Computed values

| formula | space group | system | theory | remark | result |
|---|---|---|---|---|---|
| Pb₅CdSeTe₅ | P3m1 | - | GFN1-xTB (tight binding) | - | Hill-averaged shear modulus GH 24.43 GPa; Young's modulus (Voigt–Reuss–Hill average) 66.32 GPa; c11 109.9 GPa; c12 54.49 GPa; c13 68.04 GPa; c33 96.99 GPa |
| Co₅Fe₂ | C2/m | - | SevenNet-0 (machine-learned potential) | - | Hill-averaged shear modulus GH 49.38 GPa; Young's modulus (Voigt–Reuss–Hill average) 135.0 GPa; Poisson's ratio (Voigt–Reuss–Hill average) 0.367; longitudinal sound velocity vl (polycrystalline) 5.186 km/s; vt (polycrystal) 2.377 km/s; Debye temperature derived from elastic moduli 358.3 K |
| Ir₂RhCo₄Ni | P4/mmm | - | rVV10 | doubtful | Hill-averaged shear modulus GH 111.5 GPa; Young's modulus (Voigt–Reuss–Hill average) 278.9 GPa; c11 294.1 GPa; c12 138.4 GPa; c13 136.8 GPa; c33 268.1 GPa |
| B₇AlAs₂Sb₆ | Pm | - | PET-MAD-S 1.6 (machine-learned potential) | - | Hill-averaged shear modulus GH 72.88 GPa; Young's modulus (Voigt–Reuss–Hill average) 174.8 GPa; Poisson's ratio (Voigt–Reuss–Hill average) 0.199; Vickers hardness (empirical model) 11.01 GPa; longitudinal sound velocity vl (polycrystalline) 5.872 km/s; vt (polycrystal) 3.598 km/s |
| MgTaCu4 | F-43m | - | PET-OMAD-S (machine-learned potential) | - | Hill-averaged shear modulus GH 59.75 GPa; Young's modulus (Voigt–Reuss–Hill average) 156.5 GPa; c11 191.3 GPa; c12 109.7 GPa; c44 77.15 GPa; Poisson's ratio (Voigt–Reuss–Hill average) 0.309 |
| C₂₃H₁₁F₅Te₂S₂ | P1̄ | - | rVV10 | - | Hill-averaged shear modulus GH 4.55 GPa; Young's modulus (Voigt–Reuss–Hill average) 12.18 GPa; Poisson's ratio (Voigt–Reuss–Hill average) 0.339 |
| ordered Sn₀.₅Ge₀.₅Se | P4/mmm | - | rVV10 | - | Hill-averaged shear modulus GH 32.86 GPa; Young's modulus (Voigt–Reuss–Hill average) 81.39 GPa; c11 93.28 GPa; c12 49.63 GPa; c13 12.18 GPa; c33 132.0 GPa |
| RbKZnSe | F4̄3m | cell parameters taken from RbKZnTe | r²SCAN | - | Hill-averaged shear modulus GH 5.17 GPa; Young's modulus (Voigt–Reuss–Hill average) 13.05 GPa; c11 18.28 GPa; c12 4.59 GPa; c44 4.28 GPa |
| Ca₃MgC₄N₈ | R3̄m | - | PET-MAD-S 1.6 (machine-learned potential) | - | Hill-averaged shear modulus GH 26.09 GPa; Young's modulus (Voigt–Reuss–Hill average) 69.76 GPa; c11 100.8 GPa; c12 33.33 GPa; c13 51.42 GPa; c33 215.2 GPa |
| CrPt₉Cu₂ | P4/mmm | - | MACE-MPA-0 (machine-learned potential) | - | Hill-averaged shear modulus GH 83.24 GPa; Young's modulus (Voigt–Reuss–Hill average) 222.2 GPa; c11 299.4 GPa; c12 183.6 GPa; c13 186.9 GPa; c33 300.4 GPa |
| Co₄P₆N₁₂S | I4̄3m | - | PET-OMat-S (machine-learned potential) | not the ground state | Hill-averaged shear modulus GH 69.73 GPa; Young's modulus (Voigt–Reuss–Hill average) 177.6 GPa; c11 199.5 GPa; c12 96.38 GPa; c44 85.35 GPa; Poisson's ratio (Voigt–Reuss–Hill average) 0.274 |
| Ni₃Au₃Sn₂ | Pm | - | PET-OMat-S (machine-learned potential) | - | Hill-averaged shear modulus GH 23.16 GPa; Young's modulus (Voigt–Reuss–Hill average) 65.39 GPa; Poisson's ratio (Voigt–Reuss–Hill average) 0.411; longitudinal sound velocity vl (polycrystalline) 3.455 km/s; vt (polycrystal) 1.341 km/s; Debye temperature derived from elastic moduli 178.9 K |